Task: estimate the r2SCAN result for V_O defect in a stack of a-Ta2O5 sandwiched between TiN(001) electrodes, with added O at an areal density of 5.2 nm⁻² (N = 8.6×10¹³ cm⁻², a-Ta2O5 site coordinated to 3 Ta, 8.4 Å from the electrode's outermost plane at interface 2) (remark: one site in one model).
Answer: charge state at the electrode Fermi level 2 e, Bader electron transfer from the defect to the electrode 0.58 and shortest Ta–Ta interatomic distance across the vacancy 3.48 angstrom

Task: estimate the LAK result for an O vacancy in an W(110)–m-HfO2(010)–W(110) sandwich containing 5.6 surplus O atoms per nm² (3-fold Hf-coordinated site in m-HfO2, 4.6 Å from the electrode's outermost plane at interface 2, 9.4×10¹³ cm⁻²) (remark: one site in one model).
Answer: charge state at the electrode Fermi level 1 e and Bader electron transfer from the defect to the electrode 0.43

Q: What does HSE06 give for N_O in the W(110)/a-SiO2/W(110) stack with 1.8 excess O per nm² (N = 8.8×10¹³ cm⁻², a-SiO2 site coordinated to 2 Si, 9.2 Å from the electrode's outermost plane at interface 1) (remark: one site in one model)?
A: The charge state at the electrode Fermi level is -1 e, the Bader electron transfer from the defect to the electrode is -0.43, the distance from the N atom to its nearest bonded neighbour, Si is 1.61 angstrom and the Bader partial charge of N is -2.32 e.

Q: What does LAK give for platinum-electrode stack, Pt(111)/a-SiO2/Pt(111), with one oxygen vacancy (N = 9.9×10¹³ cm⁻², a-SiO2 site coordinated to 2 Si, 10.5 Å from the electrode's outermost plane at interface 2) (remark: one site in one model; run without spin)?
A: The charge state at the electrode Fermi level is 0.00 e and the Bader electron transfer from the defect to the electrode is -0.01.

Task: estimate the r2SCAN result for Al-substituted Hf site in an a-HfO2 stack with TiN(001) electrodes on both sides and 5.2 more O per square nanometre (N = 8.6×10¹³ cm⁻², a-HfO2 site coordinated to 7 O, 5.6 Å from the electrode's outermost plane at interface 1) (remark: one site in one model).
Answer: charge state at the electrode Fermi level -1 e, Bader electron transfer from the defect to the electrode -0.35, Bader partial charge of Al 2.60 e and distance from the Al atom to its nearest bonded neighbour, O 1.85 angstrom

Q: What does LAK give for Cl-for-O substitution in a monoclinic HfO2(001) stack with Ti3AlC(001) electrodes on both sides (3-fold Hf-coordinated site in m-HfO2, 8.8 Å from the electrode's outermost plane at interface 1, 7.5×10¹³ cm⁻²) (remark: one site in one model)?
A: The charge state at the electrode Fermi level is 1 e.

Task: estimate the r2SCAN result for the O vacancy in TiN(001)/a-Al2O3/TiN(001) (N = 8.6×10¹³ cm⁻², a-Al2O3 site coordinated to 3 Al, 5.4 Å from the electrode's outermost plane at interface 1) (remark: one site in one model).
Answer: charge state at the electrode Fermi level 0.00 e, Bader electron transfer from the defect to the electrode -0.03 and shortest Al–Al interatomic distance across the vacancy 2.80 angstrom

Q: What does HSE06 give for interstitial H in a stack of amorphous Al2O3 between Mo(110) electrodes (9.0 Å from the electrode's outer plane at interface 2, in the amorphous Al2O3, 8.9×10¹³ per cm²) (remark: one site in one model)?
A: The charge state at the electrode Fermi level is 1 e, the Bader electron transfer from the defect to the electrode is 0.35, the distance from the H atom to its nearest bonded neighbour, O is 0.980 angstrom and the Bader partial charge of H is 0.63 e.